rhombohedral ScF3 (R-3c) | PET-MAD-S 1.6 (machine-learned potential) | formation energy from the elements: -4.3 eV per atom [expt.: ScF3 (Pm-3m): formation enthalpy = -389.4 kcal/mol (298 K)]
wurtzite BeO | GGA-PBEsol | formation energy from the elements: -2.8 eV per atom [expt.: formation enthalpy = -610.9 kJ/mol (hexagonal, 293 K)]
SrCd2N2 (P-3m1) | SevenNet-0 (machine-learned potential) | formation energy from the elements: 0.0 eV per atom
NiZnGa (P4_2/mmc) | SCAN | formation energy from the elements: -0.3 eV per atom
Nb2MoRh (Fm-3m) | AM05 | formation energy from the elements: -0.2 eV per atom
BaPdInAl (R3m) | PET-OMat-S (machine-learned potential) | formation energy from the elements: -0.5 eV per atom
VIn3O4Cl4 (Fmm2) | r²SCAN+D3(BJ)-ATM | formation energy from the elements: -1.8 eV per atom
CsTlZrF6 (P312) | r²SCAN | formation energy from the elements: -3.4 eV per atom
LaScZn2 (P4/mmm) | BEEF-vdW | formation energy from the elements: -0.3 eV per atom
AgP3O6 (P2/m) | GGA-PBEsol | formation energy from the elements: -1.0 eV per atom
Zn2Cd2SSeTe2 (Fmm2) | DFT-LDA | formation energy from the elements: -0.4 eV per atom
Ba4Cd2Sb3P (Cm) | PET-MAD-S 1.6 (machine-learned potential) | formation energy from the elements: -1.1 eV per atom
Cd2Zn3S2Se3 (R3m) | rev-vdW-DF2 (remark: doubtful: it includes the strain energy of another functional's geometry) | formation energy from the elements: -0.7 eV per atom
C2GeSi2 (R-3m) | HSE (remark: doubtful: it includes the strain energy of another functional's geometry) | formation energy from the elements: 0.9 eV per atom
W3Ti (Ama2) | SevenNet-l3i5 (machine-learned potential) | formation energy from the elements: -0.1 eV per atom
BaNa2La (P4/mmm) | r²SCAN | formation energy from the elements: 0.2 eV per atom